We ran SevenNet-0 (machine-learned potential) on a (11-20) slab of RuNiCu2 [R3m] (film 3.9 angstroms in thickness) and found that its surface energy γ is 1.89 J/m^2. We ran BEEF-vdW on Ba9SrCa2 [P4/mmm] and found that its N(E) within ~0.4 eV of EF is 1.516 states/eV per atom. When the Sb_Nb defect in Heusler NbCo2Al (1 of 8 replaced) is calculated with TM (remark: doubtful: it includes the strain energy of another functional's geometry), the energy of substitution is 1.09 eV. We ran PBEsol on a (0 0 1) slab of FeAl3 [P4_2/mnm] (film 12.6 angstroms in thickness) (remark: doubtful: the gap is so narrow that the bands may be crossed or inverted) and found that its calculated bandgap is 0.11 eV. When Sc8AsP3Sb4 [I4/mmm] is calculated with r2SCAN, the N(E) within ~0.4 eV of EF is 0.133 states/eV per atom and the ΔH_mix relative to Sc2AsSb (P4/mmm) and Sc2PSb (P4/mmm) is -0.390 meV per atom. When Ta2Nb4CN5 [C2/m] is calculated with HSE12s, the N(E) within ~0.4 eV of EF is 0.237 states/eV per atom. When ScNiGa2 [Cmcm] is calculated with MVS, the calculated bandgap is 0.00 eV. We ran HSE06 on a (1 0 0) slab of Mn2Fe3Ni2 [C2/m] (film 9.9 angstroms in thickness) (remark: not the ground state) and found that its N(E) within ~0.2 eV of EF is 0.344 states/eV per atom, its DOS spin polarization near EF is -37.54 % and its largest local magnetic moment (spin contribution) is 3.775 μ_B. When a (001) film of ScNbGe (about 7 Å thick (on the ordered crystal's own axes)) is calculated with PBEsol, the a-axis length is 3.875 Å, the nearest-neighbor distance averaged over all atoms is 2.767 Å and the separation of the outermost nuclei along the surface normal is 4.989 Å. When ScRu4Sn6 [I-42m] is calculated with r2SCAN+D3(BJ), the formation energy per atom is -0.28 eV atom⁻¹. We ran LDA on the Al_Pb defect in alpha-PbO2 (1 of 8 replaced) (remark: doubtful: it includes the strain energy of another functional's geometry) and found that its energy of substitution is -3.45 eV. We ran HSE06 on a (11-20) slab of AgCu3Ni2Sn2 [R-3m] (film 6.4 angstroms in thickness) and found that its calculated bandgap is 0.00 eV. When a (1 1 0) slab of CaPtP [Pmc2_1] (film 11.5 angstroms in thickness) is calculated with HISS (remark: doubtful: it includes the strain energy of another functional's geometry), the surface energy γ is 1.45 J/m^2. We ran r2SCAN on Zr substituting for Cd in chalcopyrite CdGeAs2 [I-42d] (1 in 8) and found that its a-axis length is 5.999 Å, its c lattice constant is 11.34 Å, its ⟨dNN⟩ (dopant site, 4-fold coordination) is 2.638 Å and its relative change in mean atomic volume is 0.813 %. When the H_i⁰ defect in TlSe-type KInS2 (periodic cell with 32 atoms) is calculated with r2SCAN, the maximum host-atom displacement is 0.122 Å. We ran M08-HX on the Mg_i⁰ defect in MgZn3W4O16 [P2] (periodic cell with 24 atoms) (remark: doubtful) and found that its calculated largest Eg near the Fermi energy is 4.355 eV.